r2SCAN+rVV10 predicts that amorphous SiTeSe (atomic ratio Si:Te:Se = 11:8:81) (remark: a learned potential made the glass) has a density of 4.084 g/cm³, a Young's modulus of 12.218 GPa, a mean coordination of 2.227, a mean bond length of 2.367 Å and a formation energy of -0.066 eV/atom.
r²SCAN predicts that amorphous Zr50N40W10 (remark: a learned potential made the glass; some cells are partly ordered; not converged) has a thermopower at 300 K of -1.1 μV/K.
r2SCAN+rVV10 predicts that amorphous Hf20.3Sr11.5Sc6.5O61.8 (remark: a learned potential made the glass) has a harmonic heat capacity (500 K) of 0.383 J/(g K) and a harmonic heat capacity (600 K) of 0.394 J/(g K).
r²SCAN gives amorphous Zn65In30Ga5 oxide (remark: a learned potential made the glass) a static dielectric constant of 13.232.